Calculated properties

ZnAu2PbSn2 in R3m (on the lattice of MgAu2PbSn2) was studied in DFT (LDA), where its electronic DOS in a window of about ±0.2 eV centered on the Fermi energy equals 0.382 states/eV per atom.
An atomically thin sheet of NbSn2STe4Se was studied in DFT-PBEsol (remark: doubtful), where its electronic DOS in a window of about ±0.2 eV centered on the Fermi energy equals 0.262 states/eV per atom.